Simulation summary

crystal  symmetry  case  functional  result  experiment
MoSe2  -  2D slab, in-plane strain: +2%, biaxial  GFN1-xTB (tight binding)  energy relative to the unstrained cell 7.497 meV/atom; mean in-plane stress, positive in tension 1.775 N/m  -
Ta4AsBr  P4mm  -  vdW-DF-cx  density of states within about 0.2 eV of the Fermi level 0.605 states/eV per atom  -
Ba2SnTiO6  P4/mmm  started as P4/mmm  GGA-PBE  lattice constant a 4.102 Å; lattice constant c 8.163 Å; density 6.495 g/cm³; mean distance to the nearest neighbour 2.183 Å; shortest distance from Sn to another atom 2.051 Å  -
stishovite (SiO2)  -  -  GGA-PBE  density 4.128 g/cm³; mean distance to the nearest neighbour 1.774 Å; lattice constant a 4.238 Å; lattice constant c 2.691 Å; shortest distance from Si to another atom 1.774 Å  density 4.28 g/cm³ (stishovite, 298 K, crystallographic), a = 4.18, c = 2.67 Å (stishovite, 298 K)